Simulation summary

compound; theory; work of separation [J/m²]; work of adhesion (at most twice the metal's surface energy) [J/m²]; contact angle [degrees]; spacing [Å]
Na(110)/Al-ended Ti3AlC2(0001); r²SCAN+rVV10; 0.90; 0.53; 0; 2.71